Computed values

r2SCAN gives Tb3Ga5O12 (Ia-3d) a cell volume per atom of 12 Å3/atom.
PET-MAD-S 1.6 (machine-learned potential) gives YB₆ (Pm3̄m, cubic) (under uniaxial strain of +1% in the [111] direction) a cell volume per atom of 10 Å3/atom.
rev-vdW-DF2 gives Mo₂W₂Se₃Te₅ (P3m1, trigonal) ((0001) biaxial strain, ε = -1.5%) a cell volume per atom of 23 Å3/atom.
PBEsol predicts that VRb₂Br₅ (I4mm, tetragonal) (under uniaxial strain of -2.4% in the [001] direction) has a cell volume per atom of 35 Å3/atom.